gaseous TaCl5(NH3), name: amminepentachlorotantalum by binary-encounter-Bethe (BEB) theory on Hartree-Fock orbitals with an ωB97M-V threshold (remark: not checked against measurements; its ionization threshold is unsure; Hartree-Fock's electronic state may differ from DFT's) -> maximum of the total ionization cross section σ_ion(E) for electron collisions 21.4 Å², electron energy at the ionization cross section maximum 74 eV
gaseous BCl(NH3), name: amminechloroboron by binary-encounter-Bethe (BEB) theory on Hartree-Fock orbitals with an ωB97M-V threshold (remark: not checked against measurements) -> maximum of the total ionization cross section σ_ion(E) for electron collisions 8.94 Å², electron energy at the ionization cross section maximum 66 eV
gaseous OsS, name: osmium monosulfide by binary-encounter-Bethe (BEB) theory on Hartree-Fock orbitals with an ωB97M-V threshold (remark: not checked against measurements; Hartree-Fock's electronic state may differ from DFT's) -> maximum of the total ionization cross section σ_ion(E) for electron collisions 9.60 Å², electron energy at the ionization cross section maximum 60 eV
gaseous WCl5, name: tungsten pentachloride by binary-encounter-Bethe (BEB) theory on Hartree-Fock orbitals with an ωB97M-V threshold (remark: not checked against measurements; Hartree-Fock's electronic state may differ from DFT's) -> maximum of the total ionization cross section σ_ion(E) for electron collisions 18.4 Å², electron energy at the ionization cross section maximum 74 eV
gaseous RuI4, name: ruthenium tetraiodide by binary-encounter-Bethe (BEB) theory on Hartree-Fock orbitals with an ωB97M-V threshold (remark: not checked against measurements; its ionization threshold is unsure; Hartree-Fock's electronic state may differ from DFT's) -> maximum of the total ionization cross section σ_ion(E) for electron collisions 24.8 Å², electron energy at the ionization cross section maximum 57 eV
gaseous SiH2(NMe2)2, name: bis(dimethylamino)silane by binary-encounter-Bethe (BEB) theory on Hartree-Fock orbitals with an ωB97M-V threshold (remark: not checked against measurements) -> maximum of the total ionization cross section σ_ion(E) for electron collisions 19.1 Å², electron energy at the ionization cross section maximum 74 eV
gaseous HfF4(OMe2), name: (dimethyl ether)tetrafluorohafnium by binary-encounter-Bethe (BEB) theory on Hartree-Fock orbitals with an ωB97M-V threshold (remark: not checked against measurements; Hartree-Fock's electronic state may differ from DFT's) -> maximum of the total ionization cross section σ_ion(E) for electron collisions 13.2 Å², electron energy at the ionization cross section maximum 106 eV
gaseous MnCl(CO)3, name: tricarbonylchloromanganese by binary-encounter-Bethe (BEB) theory on Hartree-Fock orbitals with an ωB97M-V threshold (remark: not checked against measurements; its ionization threshold is unsure; Hartree-Fock's electronic state may differ from DFT's) -> maximum of the total ionization cross section σ_ion(E) for electron collisions 13.0 Å², electron energy at the ionization cross section maximum 98 eV
gaseous RuF2(NH2), name: amidodifluororuthenium by binary-encounter-Bethe (BEB) theory on Hartree-Fock orbitals with an ωB97M-V threshold (remark: not checked against measurements; Hartree-Fock's electronic state may differ from DFT's; a ground state's spin is unsure) -> maximum of the total ionization cross section σ_ion(E) for electron collisions 8.68 Å², electron energy at the ionization cross section maximum 102 eV
gaseous Ru(C2Me2)(CO)3, name: (2-butyne)tricarbonylruthenium by binary-encounter-Bethe (BEB) theory on Hartree-Fock orbitals with an ωB97M-V threshold (remark: not checked against measurements; Hartree-Fock's electronic state may differ from DFT's) -> maximum of the total ionization cross section σ_ion(E) for electron collisions 22.0 Å², electron energy at the ionization cross section maximum 84 eV
gaseous InF3(NHMe2), name: (dimethylamine)trifluoroindium by binary-encounter-Bethe (BEB) theory on Hartree-Fock orbitals with an ωB97M-V threshold (remark: not checked against measurements) -> maximum of the total ionization cross section σ_ion(E) for electron collisions 13.1 Å², electron energy at the ionization cross section maximum 104 eV
gaseous SiEt2, name: diethylsilicon by binary-encounter-Bethe (BEB) theory on Hartree-Fock orbitals with an ωB97M-V threshold (remark: not checked against measurements) -> maximum of the total ionization cross section σ_ion(E) for electron collisions 15.0 Å², electron energy at the ionization cross section maximum 68 eV